ordered Cs$_{1.5}$Rb$_{0.5}$CaH$_4$ [#38]
functional: PBEsol
reciprocal of the direction-averaged inverse hole effective mass: 1.043 m0
mixing enthalpy with respect to I4/mmm Cs$_2$CaH$_4$ and I4/mmm Rb$_2$CaH$_4$: 2.110 meV per atom

GaSe$_2$Y [#166]
functional: GLLB-SC
reciprocal of the direction-averaged inverse hole effective mass: 0.243 m0

GeLi$_2$O$_4$Zn [#31]
functional: PBEsol
reciprocal of the direction-averaged inverse hole effective mass: 1.327 m0
VRH shear modulus G: 43.08 GPa
Hill-averaged Young's modulus: 111.6 GPa
Poisson's ratio (Voigt–Reuss–Hill average): 0.295
polycrystalline longitudinal sound velocity: 5.960 km s⁻¹

HfO$_4$Si [#141]
functional: PBEsol
reciprocal of the direction-averaged inverse hole effective mass: 2.336 m0

LiNb$_3$O$_{12}$Sr$_4$ [#229]
functional: r²SCAN
remark: doubtful
reciprocal of the direction-averaged inverse hole effective mass: 1.337 m0

Sr4SnO6 [R-3c]
functional: optPBE-vdW
remark: doubtful
reciprocal of the direction-averaged inverse hole effective mass: 4.382 m0

BaCdCs$_2$S$_4$Zn [#8]
functional: PBEsol
remark: doubtful
reciprocal of the direction-averaged inverse hole effective mass: 0.930 m0

Y2CBrCl [P1]
functional: r2SCAN+D3(BJ)
remark: doubtful
reciprocal of the direction-averaged inverse hole effective mass: 1.163 m0

LiAgAl2S4 [I-4]
functional: r²SCAN
reciprocal of the direction-averaged inverse hole effective mass: 1.593 m0
VRH shear modulus G: 23.39 GPa
Hill-averaged Young's modulus: 61.87 GPa
C$_{11}$: 80.01 GPa
C$_{12}$: 43.34 GPa
C$_{13}$: 50.37 GPa

BiSSbSe$_2$ [#8]
functional: SCAN
reciprocal of the direction-averaged inverse hole effective mass: 0.335 m0

CdAt2 [C2/m]
functional: r2SCAN+rVV10
reciprocal of the direction-averaged inverse hole effective mass: 0.641 m0
VRH shear modulus G: 8.84 GPa
Hill-averaged Young's modulus: 22.91 GPa
Poisson's ratio (Voigt–Reuss–Hill average): 0.296

MgTl2SiTe4 [I-42m, No. 121]
functional: TASK
reciprocal of the direction-averaged inverse hole effective mass: 0.624 m0

S$_4$SnTe [#31]
functional: TPSS
reciprocal of the direction-averaged inverse hole effective mass: 0.706 m0

BaMnO$_6$SrZr [#216]
functional: mBJ
remark: not the ground state; doubtful
reciprocal of the direction-averaged inverse hole effective mass: 1.387 m0

BiIMgSr [#166]
functional: rVV10
reciprocal of the direction-averaged inverse hole effective mass: 0.277 m0
VRH shear modulus G: 12.42 GPa
Hill-averaged Young's modulus: 31.50 GPa
C$_{11}$: 46.13 GPa
C$_{12}$: 17.12 GPa

La3AlS6 [R3]
functional: r²SCAN
remark: doubtful
reciprocal of the direction-averaged inverse hole effective mass: 0.949 m0